Computed values

[r²SCAN+rVV10] BiB2Se4 [P4/nnc]: formation energy = -0.25 eV per atom
[r²SCAN] Sc2ReSi2 [P4/mbm]: bulk modulus = 151 GPa
[r²SCAN] NbFe2 [Fd-3m]: density = 8.29 g/cm³, energy above competing phases = 8 meV/atom, cohesive energy = 5.27 eV/atom, states at Fermi level = 1.07 per eV per atom
[r²SCAN] Ti3WC4 [R-3m]: volume = 10.1 Å³ per atom
[r²SCAN] Zn11VO12 [R3]: shear modulus = 39 GPa, Young's modulus = 107 GPa
[r²SCAN] SrCeGd11Cu3O24 [P1]: formation energy = -3.09 eV per atom
[r²SCAN] NiPt6Zn2 [Amm2]: bulk modulus = 229 GPa
[r²SCAN+rVV10] Cu2PtGa [P4/mmm], (212)-oriented surface: work function = 4.75 eV
[r²SCAN] CaTi2Nb4N10 [Cm], He_{i} (remark: in a cell of 34 atoms): binding energy of one added He atom = -0.47 eV, volume that one added He atom takes up = 1.0 Å³
[r²SCAN] Ti2BC [C2/m], dilute Cu impurity: heat of solution of Cu = 2.27 eV, heat of solution of Cu at saturation = 2.37 eV, change of volume by one atom of Cu = 10.4 Å³, excess of the heat at saturation over that from the element = 0.10 eV
[HSE06+D3] HfCl2 [P6_3/mmc]: net magnetic moment = 0.00 μB per atom
[r²SCAN+rVV10] NaAlS2 [R-3m]: formation energy = -1.41 eV per atom
[HSE] CuMn15Se15I [Cm]: largest atomic moment = 4.39 μB, magnetisation = 0.00 T, lead of parallel spins over the best other order = -86 meV per magnetic atom
[r²SCAN+rVV10] NbIn32Sn16Te15 [P-4]: volume = 35.9 Å³ per atom
[r²SCAN] YCoSi2 [Cmcm], (111)-oriented surface, without spin polarization: work function = 4.25 eV
[r²SCAN+rVV10] RbY2AsTe2 [P-3m1]: bulk modulus = 44 GPa